Simulation summary

With LAK with a full core hole on r²SCAN geometries, we obtain for an O atom (neighbours Ga at 1.94 Å (which has 5 O), In at 2.08 Å (6 O), Zn at 2.12 Å (5 O), In at 2.39 Å (6 O); 2.18 Å from the defect) at an O vacancy (charge +2; the missing O was bonded to 1 In and 3 Zn; nearest metals Zn at 2.0 Å, Zn at 2.1 Å, In at 2.3 Å, Zn at 2.6 Å and In at 3.2 Å) in amorphous InGaZnO4 (1 eV broadening, energy scale calibrated to ZnO's measured peak) (remark: such values missed their lab check; a learned potential made the glass) an O K-edge onset energy (σ = 0.25 Mb) of 531.52 eV, a centre of gravity of the oxygen K-edge X-ray absorption spectrum over 528–548 eV of 538.66 eV, an O K-edge XAS peak position (1st of 4 peaks) of 532.6 eV, a photon energy of O K-edge absorption peak 2 of 4 of 533.9 eV, an energy of the 3rd of 4 peaks in the O K-edge XAS spectrum of 538.7 eV and an O K-edge XANES peak energy (peak 4 of 4) of 541.5 eV.